1. 1T-hafnium(IV) sulfide, sheet, 2 ML: r²SCAN+D3(BJ) hole conductivity effective mass (directional harmonic mean) 0.273 m₀
2. ordered Hf0.5Ti0.5Ga2 [I-4m2], Hg at the Ga position (HgGa) (next to 6 Ga, 2 Hf and 4 Ti), 1 in 16: DFT (PBE) average DOS within approximately ±0.4 eV of the Fermi level 0.366 states/eV per atom